Simulation summary

r2SCAN predicts that AgHO₆V₂ [R3, No. 146] (remark: doubtful: it includes the strain energy of another functional's geometry) has an enthalpy of formation of -1.8 eV atom⁻¹.

PBEsol predicts that Ta₂WCrP₄ (tantalum tungsten chromium phosphide) [P3m1, No. 156] has an enthalpy of formation of -0.8 eV atom⁻¹.

LDA predicts that Ge₂S₅Sb₂ [P3̄m1, No. 164] has an enthalpy of formation of -0.4 eV atom⁻¹.

PBEsol gives PbNdV₂O₅ (lead neodymium vanadium oxide) [P4/mmm, No. 123] an enthalpy of formation of -2.3 eV atom⁻¹.

r2SCAN predicts that the Mn-Fe compound MnFe₃ [C2/m, No. 12] has an enthalpy of formation of 0.7 eV atom⁻¹.

WC predicts that NaCl-type LaN has an enthalpy of formation of -1.4 eV atom⁻¹. Experimentally, it has a formation enthalpy of -72 kcal/mol, or -1.56 eV/atom (NaCl type).

PBEsol gives CaCH₂O₃Cl [C2/m, No. 12] an enthalpy of formation of -1.8 eV atom⁻¹.

PBE gives CNTiV [P3m1, No. 156] an enthalpy of formation of -0.7 eV atom⁻¹.

PBEsol predicts that ordered In₀.₅Al₀.₅N [Pmc2₁, No. 26] has an enthalpy of formation of -0.7 eV atom⁻¹.

r2SCAN gives the Ru-Ni-Cu compound RuNiCu [P3m1, No. 156] (remark: doubtful: it includes the strain energy of another functional's geometry) an enthalpy of formation of 0.2 eV atom⁻¹.

PBEsol predicts that ordered Zr₀.₅Ti₀.₅O₂ [P4/mmm, No. 123] (remark: doubtful: it includes the strain energy of another functional's geometry) has an enthalpy of formation of -3.1 eV atom⁻¹. Experiment gives ZrTiO4 (Pbcn) a formation enthalpy of -2024.1 kJ/mol, or -3.4964 eV/atom (298 K).

PET-OMat-S (machine-learned potential) predicts that FeCoNi6 [P4/mmm] has an enthalpy of formation of 0.0 eV atom⁻¹.